## the gas-phase reaction SiBrI3 → SiI3 + Br
ωB97M(2)//PBE0-D3(BJ) results
remark: not checked against measurements
ΔH_298K of reaction: 351.0 kJ mol⁻¹

## cyclo[C(CHCH)CHCHCHCHCH]_ad + O_ad → cyclo[C(CHC)CHCHCHCHCH]_ad + OH_ad on the (0001) surface of Ru
r2SCAN+rVV10//rev-vdW-DF2 results
remark: the same calculation in rev-vdW-DF2 missed its lab check
reaction barrier referenced to the separately adsorbed reactants: 1.57 eV

## magnesia, Fe_{i}, charge +2, 4 unpaired electrons
HSE06 hybrid DFT results
Fe–Mg distance (3rd to 4th nearest Mg atoms): 2.39 Å
Fe–Mg stretching force constant for the 3rd to 4th nearest Mg atoms: 6.9 eV/Å²

## the gas-phase reaction In(OEt)3 + H2O → In(OH)(OEt)2 + EtOH
PBE0-D3(BJ) results
imaginary frequency of the transition state (absolute value): 860 cm-1
transition-state O-H bond length (bond being broken): 1.196 Å
transition-state In-O bond length (bond being broken): 2.144 Å
transition-state O-H bond length (bond being formed): 1.234 Å
transition-state In-O bond length (bond being formed): 2.173 Å

## antipolar Pbca HfO2 (100) slab in vacuum (6 cation layers), indexed on a 10.0 × 5.2 × 5.0 Å cell, with 1 × (O added as a peroxide) on each face per 26 Å² cell
r2SCAN+rVV10 results
remark: not checked against measurements
average metal–oxygen bond distance for surface O bonded to 2 cations: 2.03 Å
average Bader charge on surface O atoms bonded to 2 cations: -1.25 e
average metal–oxygen bond distance for surface O bonded to 3 cations: 2.09 Å
average Bader charge on surface O atoms bonded to 3 cations: -1.31 e
average metal–oxygen bond distance for surface O bonded to 4 cations: 2.19 Å
average Bader charge on surface O atoms bonded to 4 cations: -1.34 e

## silicon, C_{Si}-Sb_{Si}, charge 0, spin 1/2, about C3v symmetry, nucleus: Si with 3 Si at 2.34 Å and 1 Sb at 2.57 Å, 4.32 Å from the atom with the most spin, mean of 3 alike
r2SCAN on HSE06 geometries results
remark: the isotropic part lacks core polarization
isotropic ²⁹Si hyperfine parameter A_iso: -11.0 MHz
silicon-29 dipolar hyperfine coupling constant (A∥ − A_iso)/2: -3.85 MHz

## CdHg2 (I4/mmm, no. 139), r2SCAN structure
HSE06 + Boltzmann transport with a constant mean free path results
remark: the same calculation in r2SCAN missed its lab check; the lattice has imaginary phonons at 295 K in one or more functionals; the mean Hall coefficient's sign depends on the scattering that is assumed
ordinary low-field Hall coefficient R_H for B ∥ a at 295 K (negative for electrons): 0.613 ×10⁻¹⁰ m³/C
normal Hall coefficient at 295 K in a weak magnetic field parallel to c (negative for n-type conduction): 0.201 ×10⁻¹⁰ m³/C
295 K ordinary Hall coeff. (low field, avg. over directions, − for electrons, + for holes): 0.476 ×10⁻¹⁰ m³/C

## Si-N bond-breaking reaction in wet etching of silicon nitride (modeled as a Si(NH2)2(OH)-NHSiH3 cluster) by aqueous HF2⁻ with NH4⁺, 3 further explicit waters, etchant at 1 mol/L, its parts already together, associative path
ωB97M-V/SMD//B3LYP-D4 results
remark: this method missed its lab check; probably overstates the barrier, as another protonated group would leave first; ωB97M-V's Si-N barriers are far below those from measured etch rates
Δ‡G at 25 °C (greatest increase from the reactants or any preceding local minimum): 41.1 kJ mol⁻¹
decadic logarithm of the Eyring–Polanyi rate per bond in s⁻¹ at 25 °C with the pre-formed etchant complex at 1 mol dm⁻³: 5.6

## PZT 50/50 (R3m, no. 160), W_{Ti}, in the growth that favours it most, with chemical potentials relative to the elements of -2.56 eV for W and -5.26 eV for Ti
r2SCAN with HSE06 band edges results
remark: not checked against measurements
formation energy (charge +2, Fermi level at VBM): -4.46 eV
formation energy (charge +1, Fermi level at VBM): -1.49 eV
formation energy (charge 0, Fermi level at VBM): 1.71 eV
formation energy (E_F = E_g/2): -0.58 eV

## aluminium phosphide (F-43m, no. 216), substitutional Ga on the Al site at the (111) intrinsic stacking fault, charge 0
r2SCAN (VASP) results
remark: not checked against measurements
segregation energy at the site closest to the fault plane (negative = bound): 0.009 eV
segregation energy at the lowest-energy site near the fault (negative = bound): 0.001 eV

## beta-silicon nitride, Pt_{i}, charge -1, spin 1/2, about C3h symmetry, nucleus: Si with 4 N at 1.73 to 1.74 Å, 6.06 Å from the atom with the most spin, mean of 6 alike
HSE06 hybrid DFT results
remark: this charge is never the stable one; the isotropic part lacks core polarization
weakest principal silicon-29 hyperfine coupling: -1.30 MHz
²⁹Si A-tensor principal component of second-largest magnitude: -1.32 MHz
largest-magnitude principal value of the ²⁹Si hyperfine tensor: -1.46 MHz

## a single Cu adatom on TiN(111), with a full layer of O in the places of the next N, and H on one O in three
RPBE results
remark: the same calculation in r2SCAN+rVV10 missed its lab check on barriers; the adatom is only metastable, as it can react with the surface; an idealized termination
hopping barrier along the easiest diffusion direction: 0.145 eV

## TiAl2 (Cmmm, no. 65), V_{Al}, with the a axis shorter than b
r2SCAN + transition-state theory with r2SCAN vibrations results
remark: this method missed its lab check on diffusion in compounds
lg D of the migrating defect in the [100] direction (a axis), D in cm² s⁻¹, 300 °C: -11.8

## an isolated pair of neutral Mg and Zr atoms, lowest electronic state found, head-on collision, by centre-of-mass energy
scalar-relativistic ωB97M-V results
remark: not checked against measurements
distance of closest approach r_0 at E = 1000 eV: 0.4979 Å
distance of closest approach r_0 at E = 3000 eV: 0.3253 Å

## SiH3(NMe2) adsorbed on hydroxylated rutile SnO2(110), with 4.7 terminal OH and 4.7 bridging OH per nm², coverage 0.78 per nm², intact
RPBE-D3//r2SCAN+rVV10 results
remark: not checked against measurements; depends on the slab's thickness
adsorption energy, defined as E(adsorbate/surface) − E(surface) − E(free adsorbate): -0.57 eV

## amorphous indium zinc oxide with an atomic In:Zn ratio of 1:3, O atom (bonded to 2 In and 2 Zn; 3.21 Å from the defect) at an O vacancy (charge 0; the missing O was bonded to 2 In and 2 Zn; nearest metals Zn at 1.6 Å, Zn at 1.8 Å, In at 1.9 Å, In at 2.8 Å and Zn at 2.9 Å)
HSE06 on r2SCAN geometries results
remark: such values missed their lab check; a learned potential made the glass
nuclear quadrupole coupling constant C_Q of ¹⁷O: -2.51 MHz

## isolated neutral Y–Te atom pair, lowest electronic state found, spin-unrestricted
scalar-relativistic r2SCAN results
number of unpaired electrons (n_α − n_β) at r = 1.4 Å: 3
number of unpaired electrons (n_α − n_β) at r = 1.6 Å: 3
number of unpaired electrons (n_α − n_β) at r = 1.8 Å: 1
number of unpaired electrons (n_α − n_β) at r = 2 Å: 1
number of unpaired electrons (n_α − n_β) at r = 2.2 Å: 1
number of unpaired electrons (n_α − n_β) at r = 2.4 Å: 1

## isolated neutral Sc–I atom pair, lowest electronic state found, positive if the I end is positive
scalar-relativistic r2SCAN results
electric dipole moment at an internuclear distance of 0.25 Å: 0.66 D
electric dipole moment at an internuclear distance of 0.3 Å: 0.66 D
electric dipole moment at an internuclear distance of 0.35 Å: 1.18 D
electric dipole moment at an internuclear distance of 0.4 Å: -0.43 D
electric dipole moment at an internuclear distance of 0.45 Å: -2.84 D
electric dipole moment at an internuclear distance of 0.5 Å: -5.91 D

## the gas-phase silylation Ir(CH2CHCH2)(CO)3 + SiH4 → Ir(SiH3)(CO)3 + CH3CHCH2
PBE0-D3(BJ)//ωB97X-D3(BJ) results
remark: not checked against measurements
298 K reaction enthalpy: -26.3 kJ mol⁻¹

## first TS of the aqueous Al(OH)2(H2O)-SbH2 + HBr reaction (Al-Sb bond breaking, cluster model of AlSb), 3 further explicit waters, etchant at 1 mol/L, its parts already together, a path on which the metal first binds the new group; at this point: Al-Br forms
ωB97M-V/SMD//B3LYP-D4 results
Wiberg bond order (WBO) of the aluminum–antimony bond to the leaving group: 0.92
IAO partial charge of the central Al: 1.13 e
q_IAO(leaving Sb): -0.02 e
Wiberg bond index (WBI) for the incipient Al–Br bond: 0.31

## monoclinic gallia, As_{Ga}, octahedral Ga site, neutral
GGA-PBEsol results
5th to 6th shortest As–O interatomic distance: 2.28 Å
As–O stretching force constant for the 5th to 6th nearest O atoms: 0.5 eV/Å²

## amorphous indium gallium oxide with an atomic In:Ga ratio of 2:1, O atom (bonded to 3 In and 1 Ga at 2.11 to 2.23 Å), defect-free, quenched sample 1
HSE06 on r2SCAN geometries results
remark: such values missed their lab check; a learned potential made the glass
nuclear quadrupole coupling constant C_Q of ¹⁷O: 1.64 MHz

## amorphous indium zinc oxide with an atomic In:Zn ratio of 5:1, Zn atom (bonded to 5 O at 1.98 to 2.35 Å), defect-free, quenched sample 1
r2SCAN meta-GGA results
remark: such values missed their lab check; a learned potential made the glass
QCC C_Q for Zn-67: -16.1 MHz
η (EFG): 0.67

## h-BN-like AlN with 8.33% Sc substitution on the cation sublattice, layers constrained to be planar, clamped to the wurtzite phase's (0001) plane at 0% biaxial strain, one quasi-random Al44Sc4N48 cell
GGA-PBEsol results
remark: not checked against measurements
relative energy with respect to the wurtzite film: 338.8 meV per formula unit